Computed values

Compound, System, Method, Remark, Desorption energy E_des of the volatile product [eV]
low quartz SiO2(10-10) with 7.6 vicinal silanols per square nanometre, "etch step (*O)2SiF2 + HF(g) + HF(g) → (*O)SiF3 + *OH + HF(g) (HF breaking the Si-O back bond, with a second HF as the proton's relay; once the site has reacted with 1 HF), 1.31 nm² cell", HSE06-D3(BJ)//r2SCAN+rVV10 with a ωB97M-V cluster correction, not checked against measurements; a better way to the gas may need less, 0.24
(2×1)-reconstructed Si(100) surface with each dimer atom capped by a single F, "etch step (*Si)2SnF2 → the surface without it + SnF2(g) (SnF2 leaving; once the site has reacted with 1 F2; Sn in place of the reacting Si atom), 1.18 nm² cell", rev-vdW-DF2//r2SCAN+rVV10, r2SCAN+rVV10 missed its lab check on desorption; the product is barely a minimum, 0.74